DFT results

Within r2SCAN+U, CsFeO2 (space group Fd-3m) is found to have a nearest-neighbour Fe–O distance of 1.85 Å and a nearest-neighbour Cs–O distance of 3.54 Å.